## a-In–Ga–Zn–O with cation ratio In:Ga:Zn = 2:1:3, H atom (of a hydroxyl; nearest O at 0.976 and 1.81 Å; its O has Zn at 1.93 Å (which has 4 O), Zn at 2.08 Å (5 O), Zn at 2.14 Å (5 O)) at interstitial H (charge -1; as a hydroxyl; nearest metals Zn at 2.3 Å, Zn at 2.4 Å, Zn at 2.5 Å, Zn at 2.6 Å and In at 2.8 Å)
LAK on r²SCAN geometries results
remark: such values missed their lab check, which had only other elements; a learned potential made the glass; metals trap two of the electrons, and in HSE06 such forms are almost never as stable as charge +1; includes a lasting rearrangement of the glass
quadrupole coupling C_Q of ²H: 0.254 MHz
field-gradient asymmetry η: 0.07

## clean aluminum (111) surface, ordered monolayer of the thiol C11H24S (R-SH → RS* + ½ H2, R = undecyl), 4.15 molecules per nm², 2 per cell
BEEF-vdW on rev-vdW-DF2 geometries results
remark: not checked against measurements; a thicker slab binds a little more weakly
reaction energy per molecule (from the uncoated surface and the gas, negative if favourable): -1.72 eV

## beta-Si₃N₄, Si_N-Si_N pair, charge +1, spin 1/2, on the N site with 3 Si at a mean 1.73 Å and the N site with 3 Si at a mean 1.73 Å, about C3 symmetry, nucleus: N with 3 Si at 1.71 to 1.73 Å, 5.42 Å from the atom with the most spin, mean of 3 alike
r²SCAN on HSE06 geometries results
remark: this charge is never the stable one; in a test radical the isotropic part was over 25% off the all-electron value
isotropic ¹⁴N hyperfine coupling a: 0.65 MHz
axial ¹⁴N hyperfine coupling b (A∥ = a + 2b): 0.21 MHz

## carbon substituting for oxygen near the interface of amorphous SiO₂ on amorphous InGaZnO₄, model 2, 3.4 Å into the amorphous InGaZnO4 from interface 2
TASK results
remark: one site in one model; one charge is only metastable; the glass itself may hold the carrier; the defect moves or rebonds away from this site; includes a wider rearrangement of the stack; an unsure charge correction; its depth differs with its charge; the same calculation in HSE06 missed its lab check
transition level above valence band of amorphous InGaZnO4 (+6/+5): 2.51 eV

## cubic C [#227], substitutional Ge on the C site at a perfect 60° dislocation, Burgers vector 1/2⟨110⟩, line along ⟨110⟩, glide plane (111), core structure: glide set, with a 5/7 ring and its core atoms paired along the line, one defect per 10.1 Å of line
r2SCAN results
remark: this method missed its lab check in Si
binding energy to the dislocation (positive if they attract, Fermi level 0.06 eV above the valence band): 4.94 eV
binding energy to the dislocation (positive if they attract, Fermi level 3.38 eV above the valence band): 5.46 eV

## monoclinic ZrO₂, Sc_Zr-La_Zr pair, charge -1, spin 1/2, about C1 symmetry, nucleus: Sc with 7 O at 2.03 to 2.66 Å, part of the defect, 2.04 Å from the atom with the most spin
r²SCAN on HSE06 geometries results
remark: transition-metal guests' couplings missed their lab check; this charge is never the stable one
isotropic ⁴⁵Sc hyperfine coupling a: -11.8 MHz
axial ⁴⁵Sc hyperfine coupling b (A∥ = a + 2b): 0.82 MHz

## an N vacancy near the interface of Si3N4 on Si(111), 2.4 Å into the amorphous Si3N4 from interface 1, at a site bonded to 3 Si
HISS results
remark: one site in one model; the defect moves or rebonds away from this site; the same calculation in HSE06 missed its lab check
effective correlation energy U (charge 0): -2.92 eV

## amorphous In-Ga oxide (In:Ga = 2:1), In atom (bonded to 5 O; to 6 O without the defect; 2.58 Å from the defect) at an O vacancy holding one H (charge +1; as H on metal; the missing O was bonded to 2 In and 1 Ga; nearest metals Ga at 1.9 Å, In at 2.3 Å, In at 2.6 Å, In at 3.2 Å and In at 3.4 Å)
HSE06 on r²SCAN geometries results
remark: such values missed their lab check, which had only other elements; a learned potential made the glass; the sign means little, as η is near 1
quadrupole coupling C_Q of ¹¹⁵In: 207 MHz